Computed values

When FeTa2F12 (No. 2) is calculated with r²SCAN+U+rVV10 shifted to the HSE06 gap, the direct absorption onset at α = 1 μm⁻¹ is 3.86 eV, the computed absorption edge offset above Eg is 0.10 eV, the direct absorption onset at α = 10 μm⁻¹ is 6.19 eV, the coefficient of direct absorption for 589 nm light is 0.00 per μm and the limiting efficiency of a 0.5-micrometre-thick solar cell based on the direct absorption spectrum is 0.1 %.
When AgCuF3 (No. 14) is calculated with r2SCAN, the bulk modulus B0 is 72 GPa.
We ran HSE06 on K2WO4 (No. 12) and found that its computed smallest direct band-gap energy Eg,dir is 6.40 eV, its computed band gap with SOC is 6.20 eV and its computed SOC-corrected minimum direct gap is 6.40 eV.
We ran r²SCAN+rVV10 shifted to the HSE06 gap on BaAgNbSe4 (P21/m) and found that its n (λ = 589 nm, E at 34° to c) is 3.05, its refractive index along the b axis at 589 nm is 3.11 and its refractive index at 589 nm in a direction 49° from the a axis is 3.37.
When EuIn2As2 (P63/mmc) is calculated with r²SCAN+rVV10, the formation enthalpy is -0.80 eV per atom.
We ran r2SCAN on NiIr8 (No. 139) and found that its absorptive part ε2 of the interband dielectric function averaged from 800 to 2500 nm is 99.
When TiTaN (No. 62) is calculated with r2SCAN, the density of electronic states at εF is 0.28 per eV per atom.
We ran r²SCAN+rVV10 on Y3SiTe2 (No. 71) and found that its C44 is 31.6 GPa, its C55 is 66.1 GPa and its C66 is 30.2 GPa.
We ran r2SCAN on Ti2Nb8Mo (No. 12) and found that its resistivity–mean free path product along the worst axis is 9.48 ×10⁻¹⁶ Ω m².
We ran r2SCAN on Cs2TlZn2F7 (No. 139) and found that its number of 3d electrons per zinc atom in filled states is 10, its occupied Zn 3d band center relative to the valence band maximum is -3.77 eV, its number of 2p electrons per fluorine atom in filled states is 5.8 and its occupied F 2p band center relative to the valence band maximum is -2.71 eV.
We ran r²SCAN+rVV10 shifted to the HSE06 gap on Sr2GaAlSe5 (No. 36) and found that its a-axis refractive index at 589 nm is 2.70, its refractive index along the b axis at 589 nm is 2.57 and its refractive index nc at 589 nm is 2.74.
We ran r²SCAN+rVV10 on ordered Ba3Sb1.5As0.5 (No. 14) and found that its bulk modulus B0 is 25 GPa.